First-principles data

[r2SCAN] SrSiF6 (R-3): formation energy = -3.78 eV per atom
[r2SCAN+rVV10] rhombohedral GeTe₄Y₂ (R-3m, rhombohedral): volume = 32.3 Å3/atom
[r2SCAN+D4] monoclinic BrI₂La₂ (C2/m, monoclinic): formation energy = -1.56 eV per atom
[r2SCAN+U] tetragonal F₅IrTi (P4/m, tetragonal): calculated E_gap = 0.00 eV
[r2SCAN] CuPt2ScO6 (P2): formation energy = -1.43 eV per atom
[r2SCAN] CuMn2AlTe4 (I-42m): total magnetic moment per atom = 0.00 μB/atom
[r2SCAN+U] triclinic Mo₁₉O₄₉ (P1, triclinic): formation energy with respect to competing phases = 40 meV/atom
[r2SCAN] trigonal Ir₂Mn(01-11) surface (P-3m1, trigonal): work function = 5.05 eV
[r2SCAN+rVV10] tetragonal Al₂S₅Zr (I-4, tetragonal): volume = 20.3 Å3/atom
[r2SCAN] orthorhombic FeGeNa (Pmmn, orthorhombic): calculated E_gap = 0.00 eV
[r2SCAN] MgMn2Pd3 (C2/m): total magnetic moment per atom = 0.00 μB/atom
[diffusion Monte Carlo on cohesion (with LDA's fixed nodes, against r2SCAN)] rhombohedral NNaO₆Sb₂Si₂ (R32, rhombohedral): diffusion Monte Carlo correction to the cohesive energy = 0.01 eV per atom
[r2SCAN] tetragonal NbPdZn₂ (P4/mmm, tetragonal): formation energy = -0.36 eV per atom
[r2SCAN] rhombohedral In₆O₁₀ (R-3, rhombohedral): total magnetic moment per atom = 0.00 μB/atom
[r2SCAN] SrMoC (Cmm2): calculated density = 4.28 g/cm^3, formation energy with respect to competing phases = 116 meV/atom, cohesive energy per atom = 5.01 eV per atom, DOS at EF = 0.27 per eV per atom
[r2SCAN+rVV10] rhombohedral Bi₂S₃Sb₂ (R-3m, rhombohedral): total magnetic moment per atom = 0.00 μB/atom
[PBEsol+DMFT at 600 K with U = 5.6 eV and a fixed double counting, paramagnetic] rhombohedral CrHfMn₃Ti (R-3m, rhombohedral), u: 5.6, double counting: fixed, bands: pbesol, kelvin: 600: DMFT-calculated electronic gap of the paramagnet = 0.0 eV, DMFT mass enhancement = 1.98, Sommerfeld parameter γ per f.u. in dynamical mean-field theory (DMFT) = 44.5 mJ/(mol K²), largest screened local moment along one axis from paramagnetic DMFT = 0.99 μ_B, highest DMFT-calculated instantaneous local moment along the quantization axis = 2.31 μ_B
[r2SCAN] orthorhombic NiPtY (Imma, orthorhombic): calculated density = 11.26 g/cm^3, formation energy with respect to competing phases = 54 meV/atom, cohesive energy per atom = 5.68 eV per atom, DOS at EF = 0.44 per eV per atom
[HSEsol] Fr2AgInF6 (Fm-3m): total magnetic moment per atom = 0.00 μB/atom
[r2SCAN+U] orthorhombic F₄InTi (Pnma, orthorhombic): maximum local magnetic moment = 0.70 μ_B, saturation magnetisation μ_0M_s = 0.00 T, energy gain of the FM state over the most stable alternative spin configuration = -10 meV per magnetic atom
[r2SCAN] MgCo3Zn2 (P6/mmm): formation energy = 0.08 eV per atom
[r2SCAN] monoclinic CNTi₄ (P2₁/c, monoclinic): volume = 12.7 Å3/atom
[r2SCAN] monoclinic Al₃Mn₄Si₅ (C2, monoclinic): total magnetic moment per atom = 0.00 μB/atom
[r2SCAN] hexagonal HfMn₄Nb (P6₃mc, hexagonal): compression modulus = 90 GPa
[r2SCAN+rVV10] monoclinic antimony selenide (Sb₂Se₃) (C2/m, monoclinic): elastic shear modulus = 18 GPa, modulus of elasticity in tension = 45 GPa
[r2SCAN] trigonal NZn₂ (P-3m1, trigonal): calculated density = 6.30 g/cm^3, formation energy with respect to competing phases = 38 meV/atom, cohesive energy per atom = 2.56 eV per atom, DOS at EF = 0.07 per eV per atom
[r2SCAN+U] monoclinic MoO₆Sn₂ (Cc, monoclinic): maximum local magnetic moment = 1.14 μ_B, saturation magnetisation μ_0M_s = 0.22 T, energy gain of the FM state over the most stable alternative spin configuration = 5 meV per magnetic atom
[r2SCAN] triclinic BaBiCuF₇ (P-1, triclinic) (remark: the magnetic order is undecided): maximum local magnetic moment = 0.76 μ_B, saturation magnetisation μ_0M_s = 0.00 T, energy gain of the FM state over the most stable alternative spin configuration = -1 meV per magnetic atom
[r2SCAN] monoclinic Ba₂Ca₃O₅ (C2/m, monoclinic): volume = 16.8 Å3/atom
[r2SCAN] tetragonal Co₂Hf₃Pd₁₃Ti₂ (P4/mmm, tetragonal): calculated density = 11.79 g/cm^3, formation energy with respect to competing phases = 50 meV/atom, cohesive energy per atom = 5.24 eV per atom, DOS at EF = 0.20 per eV per atom
[r2SCAN] rhombohedral Al₂HfN₃ (R-3m, rhombohedral): volume = 11.8 Å3/atom
[r2SCAN] MnCo2Ir (I-4m2): formation energy = -0.06 eV per atom